Within LAK, tetragonal SnHgN₂ in I4̄2d is found to have a volume of 16.9 Å3/atom.